Simulation summary

Within GGA-PBEsol, Sr2Ni3P4 (No. 115) (at the lattice parameters of Ca2Ni3P4) is found to have a calculated band gap of 0.00 eV.

YAl2Ge2 (No. 164) was studied in vdW-DF2, where its density of states within about 0.2 eV of the Fermi level equals 0.328 states/eV per atom.

Within r²SCAN, AgTlGeF6 (No. 149) (-4.5% (0001) biaxial strain, out-of-plane dimension fixed) is found to have a mean in-plane stress, positive in tension of -5.791 GPa.

CrRh4CuGa2 (No. 123) was studied in GGA-PBEsol, where its elastic constant C33 equals 267.0 GPa, its elastic constant C44 equals 128.9 GPa, its largest spin moment on one atom equals 2.335 μB, its Poisson's ratio (Hill average) equals 0.341, its longitudinal speed of sound in a polycrystal equals 5.579 km/s and its transverse speed of sound in a polycrystal equals 2.743 km/s.

WRh2Al3 (No. 123) was studied in LDA, where its calculated band gap equals 0.00 eV.

wurtzite MgTe (P63mc) (-3% uniaxial strain along [11-20], other dimensions held) was studied in GGA-PBEsol (remark: without LO-TO splitting), where its highest zone-center phonon frequency equals 273 cm⁻¹.

Within LDA, ZrHfS3Te (No. 156) ((0001)-plane biaxial strain: -1%) is found to have a volume of 22.8 Å³ per atom.

TaV2MoO6 (No. 146) (at p = 5 GPa) was studied in HSE06 (remark: doubtful), where its calculated band gap equals 1.69 eV.